Simulation summary

Q: What does r2SCAN meta-GGA give for InTiTaO6 (space group Pna21)?
A: The calculated direct gap Eg^dir is 3.88 eV.